Calculated properties

a mean-field microkinetic model on rev-vdW-DF2 (worse than guessing on published processes) run on thermal ALD cycle MoF6 / purge / SiH(CH3)3 / purge for Mo on Mo(110), doses: 10 Pa for 2 s then 100 Pa for 10 s, with 5 s purges (remark: this model missed its lab check; saturation is unsure, as dense layers rebuild the surface; no growth of Mo, with solid C favoured; that may be false, as this functional puts deposition too far uphill) finished: net number of Mo atoms deposited per unit area per cycle at 100 °C = 0.00 atoms/nm², net number of Mo atoms deposited per unit area per cycle at 200 °C = 0.00 atoms/nm², net number of Mo atoms deposited per unit area per cycle at 300 °C = 0.00 atoms/nm², net number of Mo atoms deposited per unit area per cycle at 400 °C = 0.00 atoms/nm²
a mean-field microkinetic model on optB88-vdW//rev-vdW-DF2 (worse than guessing on published processes) run on thermal ALD of Mo5Si3 on Si-terminated Mo5Si3(110) from Mo(C6H6)2, then SiH3CH3, doses: 10 Pa for 2 s then 100 Pa for 10 s, with 5 s purges (remark: this model missed its lab check; the model has no sink for the precursor's carbon, so any that stays limits growth; no growth of Mo5Si3, with solid SiC favoured; that may be false, as this functional puts deposition too far uphill) finished: net number of Mo atoms deposited per unit area per cycle at 400 °C = 0.00 atoms/nm², net number of Si atoms deposited per unit area per cycle at 400 °C = 0.00 atoms/nm²
a mean-field microkinetic model on RPBE//rev-vdW-DF2 (worse than guessing on published processes) run on AB-type thermal ALD of MoSi2 on silicon-terminated hexagonal MoSi2(10-11) (A = MoBr4, B = SiH4), doses: 10 Pa for 2 s then 100 Pa for 10 s, with 5 s purges (remark: this model missed its lab check; growth from the precursor alone may be false; some by-products' volatility is assumed; saturation is unsure, as dense layers rebuild the surface; self-limited growth, off the film's composition; the amount may depend on the film's assumed reach) finished: net number of Mo atoms deposited per unit area per cycle at 300 °C = 3.6 atoms/nm², net number of Si atoms deposited per unit area per cycle at 300 °C = 2.6 atoms/nm²
a mean-field microkinetic model on optB88-vdW//rev-vdW-DF2 (worse than guessing on published processes) run on thermal ALD of Mo2N on Mo/N-terminated β-Mo2N(001) from Mo(CO)6, then N2H4, doses: 10 Pa for 2 s then 100 Pa for 10 s, with 5 s purges (remark: this model missed its lab check; the model lacks some of a nitride's states, so a lack of growth may be false; growth from the precursor alone may be false; the model has no sink for the precursor's carbon, so any that stays limits growth; saturation is unsure, as dense layers rebuild the surface; self-limited growth, off the film's composition, with solid C favoured; the amount may depend on the film's assumed reach) finished: net number of Mo atoms deposited per unit area per cycle at 200 °C = 22 atoms/nm², net number of N atoms deposited per unit area per cycle at 200 °C = 22 atoms/nm²